## As4SiS8 (F-43m)
DFT (PBEsol) results
atomic volume: 21.5 Å3/atom

## HfNb2TiN2 (Pm)
hybrid DFT (HSE06) results
electronic density of states near the Fermi level (within about 0.2 eV): 0.261 states/eV per atom